First-principles data

MnCu2Zn in P4/mmm
functional: DFT (r2SCAN)
volume: 13 Å³/atom

trigonal KNb2CTe2 in P-3m1, trigonal
functional: DFT (r2SCAN)
volume: 21 Å³/atom

rhombohedral Bi2Po3 in R-3m, rhombohedral
functional: rev-vdW-DF2
volume: 37 Å³/atom

orthorhombic LiAl(CN2)2 in Pbcn, orthorhombic
functional: DFT (r2SCAN)
volume: 10 Å³/atom